Simulation summary

## free-standing HfO$_2$ slab (parent phase: cubic Fm-3m, orientation: (100), cation layers: 8), pristine surface, fixed symmetry
r2SCAN on r2SCAN+rVV10 geometries results
remark: not checked against measurements
energy of the crystal that it was cut from relative to the bulk monoclinic (P21/c) phase: 233.2 meV per cation

## a free-standing (110) film of 8 cation layers cut from polar orthorhombic (Pca21) Hf0.5Zr0.5O2, polar axis c, Hf and Zr in alternate planes, with 3 × (O replaced by 2 F) on each face per 37 Å² cell
LDA on r2SCAN+rVV10 geometries results
remark: not checked against measurements
energy of the crystal that it was cut from relative to the bulk monoclinic (P21/c) phase: 43.9 meV per cation

## polar o-phase (Pca21) ZrO$_2$ (001) film with 6 layers of metal ions and vacuum on both sides, polar axis c, each side gains 2 HF for every 27 Å² cell, face names follow the film's polarization when cut
one-shot HSE06 on r2SCAN+rVV10 orbitals and geometries results
remark: not checked against measurements
energy of the crystal that it was cut from relative to the bulk monoclinic (P21/c) phase: 62.4 meV per cation